| formula | case | theory | remark | result |
|---|---|---|---|---|
| MgZnO2 (Pmc21) with In on 6.25% of the Zn sites (1.3×10²¹ cm⁻³) | ordered alloy, periodic array of neutral dopants, at the undoped r2SCAN lattice, no spin-orbit coupling | r2SCAN meta-GGA | the same calculation in HSE06 missed its lab check | optical effective mass along a (undoped host with as many electrons in rigid bands) 0.496 m_e; optical effective mass along b (undoped host with as many electrons in rigid bands) 0.516 m_e; optical effective mass along c (undoped host with as many electrons in rigid bands) 0.505 m_e |
| β-Ga2O3 (C2/m) containing Ce_Ga defects at 6.3×10²⁰ cm⁻³ (1.67% of all Ga sites) | periodic neutral impurity centers, 6 O in the first coordination shell, pristine r2SCAN lattice vectors, non-SOC calculation | TASK on r2SCAN geometries | the same calculation in HSE06 missed its lab check; dopant states pin the Fermi level, so the carrier count is an estimate | optical effective mass along a (undoped host with as many electrons in rigid bands) 0.350 m_e; optical effective mass along b (undoped host with as many electrons in rigid bands) 0.340 m_e; optical effective mass normal to a and b (undoped host with as many electrons in rigid bands) 0.330 m_e |